First-principles data

Crystal; Symmetry; Case; Method; Remark; Result; observed
Cs2RbMnO4; Imm2; (100) surface, 12.5 Å film; HISS; -; valence band maximum below the vacuum level 5.22 eV; -
β-zirconium monosilicide; No. 63; -; TM; doubtful: it includes the strain energy of another functional's geometry; formation enthalpy -1.10 eV/atom; ZrSi (orthorhombic): formation enthalpy -35.4 kcal/mol
Sc6As2SeS3; C2; -; AM05; -; density of states N(E) averaged over approximately E_F ± 0.4 eV 0.456 states/eV per atom; -
Hf2Ni3Cu4 (001) surface; No. 12; slab thickness = 18.1 Å; vdW-DF-C09; -; work function Φ 4.71 eV; -
YBiSb4O8BrCl; No. 107; -; r2SCAN; -; formation enthalpy -1.78 eV/atom; -
MnNi2; -; (001)-oriented film, ~11 Å thick ({100} of the parent cubic lattice), outermost Mn replaced by Fe; PBEsol; -; "density of states N(E) averaged over approximately E_F ± 0.2 eV 0.843 states/eV per atom; DOS spin polarization near E_F -16.15 %; maximum atom-resolved spin moment 3.194 Bohr magnetons"; -
Co2FeSi; Fm-3m; Ru substituting for Co, 1 in 16; PBEsol; doubtful; net μ_spin per cell 42.09 Bohr magnetons; -
Ag2GeSbS4 (110) surface; No. 31; slab thickness = 10.3 Å; r2SCAN; -; valence band maximum below the vacuum level 5.10 eV; -
ZrTi2Nb6 (100) surface; No. 12; slab thickness = 9.6 Å; PBEsol; -; specific surface energy 2.59 J m-2; -
Co5Ni3; No. 65; -; PBEsol; -; total magnetic moment per atom 1.27 μB per atom; -
Mg2Ge2Sb3As; No. 5; -; PET-OMat-S+D3(BJ) (machine-learned potential); -; bulk modulus B_0 45 GPa; -
Ni4Ag3In3; No. 164; neutral missing Ag atom (v_Ag) (11-fold site), simulation box of 30 atoms; r2SCAN; -; "mean radial displacement of the defect's first coordination shell (positive outward) -0.052 Å; maximum atomic displacement in the host lattice 0.154 Å"; -
Mg2Cu2HfSiO8; C2/m; -; PBEsol; -; formation enthalpy -2.20 eV/atom; -
PuOsB4; No. 65; Co replacing Os (Co_Os), 1 out of 4; HSE06; not the ground state; "density of states N(E) averaged over approximately E_F ± 0.4 eV 0.105 states/eV per atom; DOS spin polarization near E_F 19.59 %; net μ_spin per cell 19.07 Bohr magnetons; maximum atom-resolved spin moment 4.386 Bohr magnetons"; -
Ti5Hf2C2N5; No. 2; O replacing N (O_N) (next to 6 Ti), 1 out of 10; HSE06; -; substitution energy E_sub -1.50 eV; -
LaCoNi; No. 187; neutral antisite Co on the Ni sublattice (Co_Ni), 24-atom supercell, referenced to the pure elements; r2SCAN; doubtful: it includes the strain energy of another functional's geometry; formation energy 0.13 eV; -